Calculated properties

HSE06@PBE run on monoclinic Ga2O3, (100) slab, 17.9 Å slab finished: computed VBM–CBM gap = 3.98 eV [experiment: bulk Ga2O3 (β, C2/m): optical gap = 4.7 eV (single crystal, (100) face, UV transmission)]
PBE+D3(BJ) run on GaAlSb2 in R3m finished: computed VBM–CBM gap = 0.35 eV